{"compound": "Y6Ni23", "space_group": "R3m", "system": "(10-14) surface", "method": "r²SCAN", "surface energy [J/m²]": 1.93}